Simulation summary

hexagonal hafnium diboride (HfB$_{2}$) (P6/mmm), AlB$_{2}$-type, uniaxial tension along [10$\bar{1}$0], other stress components relaxed / DFT-PBEsol / σ$_{true}$ (tension, ε = 1%): 5.67 GPa / σ$_{true}$ (tension, ε = 2.5%): 13.5 GPa / σ$_{true}$ (tension, ε = 5%): 24.6 GPa / σ$_{true}$ (tension, ε = 7.5%): 32.3 GPa / σ$_{true}$ (tension, ε = 10%): 36.6 GPa / σ$_{true}$ (tension, ε = 12.5%): 38.0 GPa